Simulation summary

| formula | case | theory | remark | substrate workfunction (WF) before SAM deposition [eV] |
|---|---|---|---|---|
| bare (111)-oriented aluminum surface | ordered monolayer of the carboxylic acid C13H26O2 (R-COOH → RCOO* + ½ H2, R = dodecyl), 3.63 molecules/nm², 1 per cell | optB88-vdW on rev-vdW-DF2 geometries | not checked against measurements; noisy by about 0.05 eV | 4.23 |
| bare (111)-oriented silver surface | ordered monolayer of the carboxylic acid C12H22O2 (R-COOH → RCOO* + ½ H2, R = undec-10-enyl), 5.56 molecules/nm², 2 per cell | optB88-vdW on rev-vdW-DF2 geometries | not checked against measurements; noisy by about 0.05 eV | 4.79 |
| bare Ni(111) | ordered monolayer of the amine C6H7N (R-NH2 → RNH2*, R = phenyl), 3.85 molecules per nm², 2 per cell | optB88-vdW on rev-vdW-DF2 geometries | not checked against measurements; noisy by about 0.05 eV | 5.39 |
| bare (0001)-oriented titanium surface | ordered monolayer of the amine C6H7N (R-NH2 → RNH2*, R = phenyl), 3.85 molecules/nm², 2 per cell | BEEF-vdW on rev-vdW-DF2 geometries | not checked against measurements; r2SCAN+rVV10's magnetism here may be an artefact | 4.53 |
| bare (111)-oriented iridium surface | ordered monolayer of the amine C18H39N (R-NH2 → RNH2*, R = octadecyl), 4.49 molecules/nm², 2 per cell | optB88-vdW on rev-vdW-DF2 geometries | not checked against measurements; noisy by about 0.05 eV | 5.77 |
| bare RuAl(110) | ordered monolayer of the phosphonic acid C6H2F5O3P (R-PO(OH)2 → RPO3H* + ½ H2, R = pentafluorophenyl), 2.66 molecules per nm², 1 per cell | optB88-vdW on rev-vdW-DF2 geometries | not checked against measurements; r2SCAN+rVV10's magnetism here may be an artefact; noisy by about 0.05 eV | 4.91 |
| bare (0001)-oriented rhenium surface | ordered monolayer of the phosphonic acid C8H19O3P (R-PO(OH)2 → RPO3H* + ½ H2, R = octyl), 4.36 molecules/nm², 2 per cell | optB88-vdW on rev-vdW-DF2 geometries | not checked against measurements; noisy by about 0.05 eV | 5.26 |
| bare RuO2(110) | ordered monolayer of the thiol C6H6S (R-SH → RS* + H*, R = phenyl, H* on a surface anion), 2.55 molecules per nm², 1 per cell | rev-vdW-DF2 | not checked against measurements; r2SCAN+rVV10's magnetism here may be an artefact | 5.68 |
| clean (110) facet of NiAl | ordered monolayer of the amine C6H7N (R-NH2 → RNH2*, R = phenyl), 3.46 molecules/nm², 2 per cell | optB88-vdW on rev-vdW-DF2 geometries | not checked against measurements; noisy by about 0.05 eV | 4.89 |
| bare (111)-oriented gold surface | ordered monolayer of the amine C18H39N (R-NH2 → RNH2*, R = octadecyl), 3.92 molecules/nm², 2 per cell | rev-vdW-DF2 | not checked against measurements; without the herringbone reconstruction | 5.49 |
| clean (100) facet of TiN | ordered monolayer of the alcohol C12H26O (R-OH → RO* + ½ H2, R = dodecyl), 3.74 molecules/nm², 1 per cell | optB88-vdW on rev-vdW-DF2 geometries | not checked against measurements; noisy by about 0.05 eV | 3.20 |
| bare (110)-oriented copper surface | ordered monolayer of the carboxylic acid C11H5F17O2 (R-COOH → RCOO* + ½ H2, R = 1H,1H,2H,2H-perfluorodecyl), 2.79 molecules/nm², 1 per cell | optB88-vdW on rev-vdW-DF2 geometries | not checked against measurements; noisy by about 0.05 eV | 4.77 |